Simulation summary

Li2ZnGeO4 in Pmn21 by r2SCANh → computed band gap E_g 4.8 eV